Calculated properties

- MnPt2Al, thin (110)-oriented layer, thickness of about 12 Å, with substitution of the outermost Al by Ga: GGA-PBEsol density of states within about 0.2 eV of the Fermi level 0.429 states/eV per atom, spin polarisation near the Fermi level -16.94 %, largest spin moment on one atom 4.198 μB
- Ag4Cu4PO5 (C2), near configuration: DFT-LDA (remark: doubtful: it includes the strain energy of another functional's geometry) interaction energy of the pair (negative for attraction) -0.593 eV